At the r²SCAN on HSE06 geometries level, Fe on Ga's site next to a vacancy of N in wurtzite GaN in P63mc (charge +2, spin 2, about Cs symmetry, nucleus: Ga with 4 N at 1.93 to 1.96 Å, 3.21 Å from the atom with the most spin, mean of 2 alike) shows an e²qQ/h for ⁶⁹Ga of 6.98 MHz and an atomic spin population (Voronoi partitioning) of 0.013 electrons.